At the r2SCAN level, a Co atom occupying a Ti lattice site (CoTi) in tausonite (strontium titanate) shows an on-site magnetic moment of Co in the +3 charge state, integrated over the PAW sphere of 1.38 μB.